First-principles data

| Compound | Space group | Method | Remark | Energy of mixing from SrTiO3 and CaTiO3 in the Pm-3m structure [meV/atom] |
|---|---|---|---|---|
| ordered Sr₀.₅Ca₀.₅TiO₃ | Fm3̄m | PET-OMat-S (machine-learned potential) | doubtful: the cell and its end members may not have kept one structure | 2.367 |